DFT results

[r²SCAN] Rh6Co5Si [P4/mmm, tetragonal], (111) surface plane: WF = 4.50 eV